First-principles data

crystal  space group  case  method  remark  conduction-band effective mass [m0]
tin tungsten oxide SnWO5  Pmn21  -1.2% strain applied along the [001] axis  GGA-PBE  -  0.67
strontium magnesium tungsten oxide Sr2MgWO6  I4/m  P = 20 GPa  GGA-PBEsol  doubtful  1.05
cubic double perovskite Rb2KBiF6  -  -  r²SCAN  -  2.56
lanthanum scandium aluminum oxide La2ScAlO6  P4/mmm  -  GGA-PBEsol  -  0.56
lanthanum yttrium scandium oxide LaYSc2O6  P-3m1  -  RPBE  -  0.98
InGaSSe  -  sheet, -1% biaxial strain in its plane  LDA  -  0.19
realgar (AsS)  -  +5.4% [010]/[001] shear strain  r2SCAN+D3(BJ)  -  0.82
BaPbSn2O6  P4/mmm  -  GGA-PBEsol  -  0.22
WMoS2Se2  P-6m2  -  PBE+D3(BJ)  -  0.50
Ge3Si3N8  Cc  +1% biaxial strain in the (001) plane  GGA-PBEsol  -  0.37
RbBiZr2O6  P4/mmm  -  GGA-PBE  -  0.43
Ge2SbGaS5  P3m1  -  rVV10  doubtful: the gap is so narrow that the bands may be inverted  0.27
Hf2N2S  P63/mmc  -4.5% biaxial strain parallel to (0001)  RPBE  -  0.39
SiGeO4  P21  +3% biaxial strain parallel to (001)  PW91  -  0.69
Mo2SSe3  P3m1  +3% [1-100]/[11-20] shear strain  GFN1-xTB (tight binding)  -  0.93
Na3BrI2  P4/mmm  -  GGA-PBEsol  -  0.26